First-principles data

r2SCAN shifted to the HSE06 gap gives rhombohedral barium bismuthate a refractive index at 589 nm (across c) of 1.89 and a refractive index at 589 nm (along c) of 2.13.
r2SCAN shifted to the HSE06 gap predicts that rhombohedral gadolinium oxyfluoride has a refractive index at 589 nm (across c) of 1.85 and a refractive index at 589 nm (along c) of 1.82. When GdOF (phase not stated) is measured, the refractive index is 1.8 (at 589 nm).